Q: What does CCSD(T)//ωB97X-D3(BJ) give for WO(NH2)⁻ formation through loss of neutral NH2 in DEA to gaseous WO(NH2)2 (remark: not checked against measurements; some of this molecule's thresholds have a large triples correction; a ground state's spin is unsure)?
A: The thermochemical reaction threshold ΔE(0 K) is 3.31 eV.

Task: estimate the optB88-vdW//r²SCAN+rVV10 result for the reaction O-H* + WCl5 → O-WCl4* + HCl at a full inhibitor layer of (dimethylamino)trimethylsilane (bound by SiMe3(NMe2) + H* → SiC3H9* + C2H7N; 2.8 per nm²), less one molecule per cell, on amorphous SiO2 with 4.1 OH per 100 Å² of surface (in-plane cell area 1.45 nm²) (remark: not checked against measurements; from a constrained structure, not a true saddle; one patch of a glass that a learned potential made; the slab has a lower form).
Answer: transition-state energy relative to the separated reactants -0.19 eV, activation barrier from the adsorbed state 0.75 eV and change in transition-state energy on inhibition, inhibited minus uninhibited, most favourable site on each surface 0.35 eV

Q: What does r²SCAN on HSE06 geometries give for a copper-on-aluminum substitution (Cu_Al) in α-Al2O3 (charge -1, spin 1/2, about C1 symmetry, nucleus: O with 3 Al at 1.81 to 1.91 Å and 1 Cu at 1.98 Å, 1.98 Å from the atom with the most spin, mean of 2 alike) (remark: in a test radical the isotropic part was over 25% off the all-electron value)?
A: The isotropic hyperfine parameter a for ¹⁷O is -12.6 MHz and the axial component of the ¹⁷O hyperfine tensor, (A∥ − A_iso)/2 is -5.56 MHz.

Q: What does r²SCAN with HSE06 band edges + a polaron self-interaction correction give for Ir on Al's site in zinc-blende AlAs in F-43m?
A: The ZPL (e⁻ capture at q = +1) is 1.23 eV, the relaxation energy for electron capture in charge state +1 is 0.23 eV, the mean phonon energy ħω for electron capture at q = +1 is 29 meV, the Huang–Rhys factor (lower bound) for electron capture in the +1 charge state is 7.9, the classical electron capture barrier ΔE_b (initial charge +1) is 1.08 eV and the 300 K emission peak width (FWHM) for capture of a CBM electron by the +1 charge state is 0.27 eV.

Task: estimate the RPBE//rev-vdW-DF2 result for the step in which adsorbed RuO(OH) and adsorbed H react to give adsorbed RuO and adsorbed H2O on Ru(10-11) (remark: this method puts whole depositions too far uphill).
Answer: ΔE_r (each adsorbed species calculated separately) 0.74 eV

Q: What does r2SCAN give for N-decorated O vacancy near the interface of amorphous Al2O3 on amorphous In3GaZn2O8 (distance from interface 2 into the amorphous Al2O3: 0.4 Å) (remark: one site in one model; shallow levels aren't counted; includes a wider rearrangement of the stack)?
A: The stable charge state q at E_F = E_V (amorphous In3GaZn2O8) is 4 e and the most stable charge state when E_F lies at the CBM of a-In3GaZn2O8 is -1 e.

Q: What does r²SCAN on r²SCAN+rVV10 geometries give for an O atom (in Cl2MoO2; bonded to Mo) of reacted MoO2Cl2 (turned into Cl3MoO2 (with Cl from the slab, on Si)) on Cl/Si(100)-(2×1) (1 ML, one Cl per dimer atom) (adsorption density 0.85 nm⁻²) (remark: other products may be lower; less sure, as electrons probably drifted into a level that the hole pulls down)?
A: The Bader charge of O with the core hole (hole charge included) is -0.48 e and the adsorbate's uptake of Bader electrons in response to core ionisation (overstates the charge transfer) is 0.59.

Q: What does r2SCAN give for Nb on Sc's site in L12 Al3Sc in Pm-3m (remark: not checked against measurements)?
A: The principal value of the isotropic elastic dipole tensor, P (positive = expansive) is -4.1 eV.

Q: What does transition-state theory on RPBE//r²SCAN+rVV10 give for the ligand transfer F* + SiBr4 → Br* + SiFBr3, which hands Br to a top Hf atom (originally bonded to 5 F and 1 O) on non-crystalline HfO2 with 6.7 F atoms per square nanometre (1.19 nm² slab cell) (remark: r2SCAN+rVV10 missed its lab check on barriers; a higher saddle may lie on the way; one patch of a glass that a learned potential made; the barrier may be largely the molecule's release from another site; the surface is metastable, as it has a lower form)?
A: The log10 of the rate in s⁻¹ at which a free site reacts over the barrier with the gas at 1 Torr, 150 °C is -14.6, the log10 of the rate in s⁻¹ at which a free site reacts over the barrier with the gas at 1 Torr, 250 °C is -11.9 and the log10 of the rate in s⁻¹ at which a free site reacts over the barrier with the gas at 1 Torr, 350 °C is -10.0.

Task: estimate the ωB97X-D3(BJ) result for gaseous GeBr4⁻ (doublet, anion of: germanium tetrabromide).
Answer: Hirshfeld atomic charge of Ge 0.18 e, lowest Hirshfeld partial charge on any Br atom -0.34 e, highest Hirshfeld charge on any Br atom -0.26 e, integrated spin density on the Ge atom (Hirshfeld partitioning) 0.29, lowest Hirshfeld atomic spin density among the Br atoms 0.10 and max. Hirshfeld spin on any one Br atom 0.26

Q: What does HSE06 give for the aluminum–hydrogen complex (Al_Si–H_i) in β-Si3N4 in P63/m, #176 (charge -1, spin 1/2, about Cs symmetry, nucleus: N with 3 Si at 1.74 Å, 2.51 Å from the atom with the most spin) (remark: this charge is never the stable one)?
A: The isotropic hyperfine parameter A_iso of ¹⁴N is 4.41 MHz, the nitrogen-14 anisotropic hyperfine parameter (A∥ − a)/2 is 2.25 MHz, the ¹⁴N NQCC is -2.36 MHz, the quadrupole asymmetry parameter is 0.08, the spin density integrated over the atom's Voronoi cell is 0.036 electrons and the s contribution to the site's PAW-sphere spin magnetisation is 0.002 electrons.

Q: What does rev-vdW-DF2 give for the reaction CH2CH* → C2H2* + H* on Mo(111)?
A: The breaking C-H bond distance at the TS is 1.46 Å, the absolute value of the transition-state imaginary frequency, frozen slab is 790 1/cm, the transition-state net Bader charge of the adsorbate is -1.42 e and the ZPE correction to E_a,fwd is -0.18 eV.

Q: What does PBEsol give for the palladium–vacancy complex (Pd_Ag–Vac_Ag) in Ag in Fm-3m, #225 (lowest-energy structure on the migration pathway) (remark: a rival form or path lies close; this method missed its lab check)?
A: The lowest eigenvalue of the elastic dipole tensor (positive for lattice expansion) is -5.9 eV, the median of the three elastic dipole tensor eigenvalues (positive when the crystal tends to expand) is -5.8 eV and the largest eigenvalue of the defect force-dipole tensor (positive when the defect expands the lattice) is -5.8 eV.

Task: estimate the r²SCAN+rVV10 result for a Si dangling bond (backed by three O) near the interface of nitrided SiO2 on Si0.75Ge0.25(110) strained to Si (6.1 Å into the amorphous SiO2 from interface 1, total charge 0, reaction: Si• + H2 → Si-H + H) (remark: one path at one site in one model; the same calculation in HSE06 missed its lab check).
Answer: forward reaction barrier 0.46 eV, reverse reaction barrier 0.07 eV and reaction energy 0.39 eV

Q: What does ωB97M-V//ωB97X-D3(BJ) give for gaseous NbFCl2⁻ (anion of: dichlorofluoroniobium)?
A: The spin multiplicity of the lowest electronic state is 4.

Q: What does rev-vdW-DF2 give for the dissociation step *SiH3SiH2SiH2 → *SiH3SiH2 + *SiH2 on the (100) facet of CoSi terminated by both Co and Si (remark: not checked against measurements; an adsorbate has partly split)?
A: The ΔE_r (each adsorbed species calculated separately) is 0.03 eV.

Q: What does scalar-relativistic r²SCAN give for an isolated Si⁰–In⁰ atom pair (lowest-energy state found, classical scattering from the repulsive branch, Si incident on In at rest, as a function of laboratory energy) (remark: not checked against measurements)?
A: The nuclear stopping cross section per target atom at a projectile energy of 124 eV is 150 eV Å², the nuclear stopping cross section per target atom at a projectile energy of 373 eV is 276 eV Å², the nuclear stopping cross section per target atom at a projectile energy of 1245 eV is 474 eV Å² and the nuclear stopping cross section per target atom at a projectile energy of 3734 eV is 679 eV Å².

Task: estimate the ωB97M-V//ωB97X-D3(BJ) result for anion dissociation (BrF4⁻ → BrF3⁻ + F, gas phase) (remark: not checked against measurements).
Answer: E_diss at 0 K 3.06 eV

Task: estimate the HSE06-D3(BJ)//r²SCAN+rVV10 result for a neutral Sn atom on Si's site in (11-20)-oriented 4H-SiC with its surface capped by H atoms (A_cell = 1.07 nm²) (remark: its k-points omit Γ, so the gap may be too wide).
Answer: calculated gap of the thin slab with its surface states (with Sn in the top atomic layer) 4.12 eV, highest occupied level of the slab (with Sn in the top atomic layer, relative to vacuum) -5.74 eV, lowest unoccupied level of the slab (with Sn in the top atomic layer, relative to vacuum) -1.62 eV, calculated gap of the thin slab with its surface states (with Sn in the second atomic layer) 4.12 eV, highest occupied level of the slab (with Sn in the second atomic layer, relative to vacuum) -5.78 eV and lowest unoccupied level of the slab (with Sn in the second atomic layer, relative to vacuum) -1.66 eV

Q: What does r²SCAN+rVV10 give for the reaction Si-C + H2O → Si-OH + H-C of one molecule with one Si-C bond in non-crystalline SiOCN with 11 atom % H (represented by Si40O40N18C10H14) (at one 1.88 Å bond picked as typical, with the attacked Si bonded to 2 O, 1 N and 1 C, and the leaving C to 2 H and 2 Si at angles of 106°, 106° and 129° to the bond, with the molecule beside it, before it reacts) (remark: the glass is a bond-switching model)?
A: The q_Bader(attacked Si) is 3.11 e, the Bader charge of the leaving carbon is -1.48 e, the partial charge (Bader) on the molecule's O is -1.26 e and the Bader charge of the transferred hydrogen is 0.64 e.

Task: estimate the r²SCAN+rVV10//rev-vdW-DF2 result for Al(CH3CH(CH2)CH3)2Cp adsorbed on Al-terminated RuAl(100) (remark: the same calculation in rev-vdW-DF2 missed its lab check on binding energies).
Answer: adsorption free energy in the harmonic approximation at 200 °C and 10 Pa -0.23 eV, adsorption free energy in the harmonic approximation at 300 °C and 10 Pa 0.11 eV and adsorption free energy in the harmonic approximation at 400 °C and 10 Pa 0.44 eV

Task: estimate the harmonic transition-state theory on rev-vdW-DF2 result for the Si2Cl6* → SiCl2SiCl3* + Cl* step on the Ni-terminated δ-Ni2Si(100) slab (axes b < a < c) (remark: this method missed its lab check on barriers; a pose with a barely broken bond is lower; the saddle is mainly another motion than the bond's breaking).
Answer: 300 °C reverse rate constant per site at unit coverages, log10(k/s⁻¹) -4.1

Task: estimate the PBEsol result for La3Tl5 in Cmcm, #63 (after r2SCAN structural relaxation, unit cell with b < a < c).
Answer: ballistic-limit conductance per cross-sectional area, current crossing the (001) plane 0.261 ×10¹⁵ S/m², ballistic-limit conductance per cross-sectional area, current crossing the (100) plane 0.256 ×10¹⁵ S/m², ballistic-limit conductance per cross-sectional area, current crossing the (010) plane 0.219 ×10¹⁵ S/m², ballistic-limit conductance per cross-sectional area, current crossing the (110) plane 0.237 ×10¹⁵ S/m², ballistic-limit conductance per cross-sectional area, current crossing the (101) plane 0.255 ×10¹⁵ S/m² and ballistic-limit conductance per cross-sectional area, current crossing the (011) plane 0.250 ×10¹⁵ S/m²

Task: estimate the LDA result for rutile-structured TiO2 with 1 dysprosium substituted for titanium and 1 interstitially incorporated hydrogen per 8 formula units (configuration: lowest energy found, geometry: stress-free, space group: P1, axes: ideal rutile with a ≤ b, single domain, 0 K, fixed strain) (remark: the same calculation in r2SCAN+rVV10 missed its lab check; undoped rutile TiO2 comes out much too soft).
Answer: lowest principal static k-value 33.7, intermediate principal static dielectric constant 70.5 and ε_static (largest eigenvalue) 91.4

Q: What does r2SCAN give for a Ga atom (bonded to 4 O; 3.96 Å from the defect) at interstitial H (charge -1; as H on metal; nearest metals In at 1.9 Å, In at 2.1 Å, Ga at 3.1 Å, Zn at 3.3 Å and Zn at 3.5 Å) in low-density amorphous InGaZnO4 (5.24 g/cm³) (remark: such values missed their lab check; a learned potential made the glass; usually not the lowest form at this charge)?
A: The nuclear quadrupole coupling constant C_Q of ⁷¹Ga is -13.2 MHz and the η (EFG) is 0.69.

Q: What does LAK + Boltzmann transport with a constant mean free path give for ScRe2O6 in P21/c (r2SCAN structure, axes b < c < a) (remark: the same calculation in r2SCAN missed its lab check; so anisotropic that a polycrystal's value can lie far from the mean)?
A: The orientationally averaged weak-field ordinary Hall coefficient at 295 K is -4.74 ×10⁻¹⁰ m³/C.

Q: What does scalar-relativistic r²SCAN give for an isolated P⁰–Zr⁰ atom pair (lowest electronic state found, relative to the separated-atom limit) (remark: not checked against measurements; r2SCAN's free Zr atom has a configuration that isn't the lowest in CCSD(T))?
A: The interaction energy ΔE_int at 0.9 Å is 174.5 eV, the interaction energy ΔE_int at 1 Å is 113.5 eV, the interaction energy ΔE_int at 1.1 Å is 72.38 eV, the interaction energy ΔE_int at 1.2 Å is 46.06 eV, the interaction energy ΔE_int at 1.3 Å is 29.43 eV and the interaction energy ΔE_int at 1.4 Å is 18.28 eV.

Q: What does ωB97X-D3(BJ) give for gaseous Zr(OMe)4(CO)⁻ (doublet, anion of: carbonyltetramethoxozirconium)?
A: The Hirshfeld atomic charge of Zr is 0.69 e, the minimum q_Hirshfeld among the OMe ligands is -0.34 e, the highest Hirshfeld charge on a methoxy ligand is -0.32 e, the CO ligand charge (Hirshfeld) is -0.35 e, the integrated spin density on the Zr atom (Hirshfeld partitioning) is 0.21 and the Hirshfeld spin population on each methoxy ligand is 0.02.

Q: What does RPBE//rev-vdW-DF2 give for the reaction Ir(acac)3(g) + 9/2 Al(CH3)2Cl(g) → IrAl3(s) + 3/2 AlCl3(g) + 3 CH2CCHCCH(g) + 6 CO(g) + 27/2 H2(g) + 3 CH3(g) (acac: acetylacetonate) (remark: this method missed its lab check, putting depositions too far uphill)?
A: The reaction energy (electronic) is 24.09 eV, the Gibbs free energy change at 200 °C for gaseous reactants and products each at 1 bar is 6.78 eV, the Gibbs free energy change at 300 °C for gaseous reactants and products each at 1 bar is 3.89 eV and the Gibbs free energy change at 400 °C for gaseous reactants and products each at 1 bar is 1.00 eV.

Task: estimate the rev-vdW-DF2 result for adsorbed cyclo-CH2CH2CH2CHCH on the (111) surface of iridium (remark: this method missed its lab check on binding energies).
Answer: adsorption free energy in the harmonic approximation at 200 °C and 10 Pa -0.19 eV, adsorption free energy in the harmonic approximation at 300 °C and 10 Pa 0.10 eV and adsorption free energy in the harmonic approximation at 400 °C and 10 Pa 0.38 eV

Task: estimate the r²SCAN+rVV10 result for wurtzite AlN with La on 33.3% of the cation sites ((0001) film at -1% biaxial strain, one quasi-random Al32La16N48 cell) (remark: not checked against measurements).
Answer: ε_⊥(0) relative to c at fixed strain 15.83 and static dielectric tensor component ε_33 at fixed strain 17.60

Q: What does ωB97X-D3(BJ) give for MoO2F2 + H2 → Mo(OH)2F2 (addition, gas phase)?
A: The internuclear distance R(H–H) of the broken bond in the product structure is 4.16 Å, the Mayer bond index of the former H–H bond in the product is 0.00, the newly formed H–O bond distance in the product is 0.97 Å, the Mayer bond order of the new H-O bond in the product is 0.94 and the Hirshfeld partial charge on Mo in the reaction product is 0.93 e.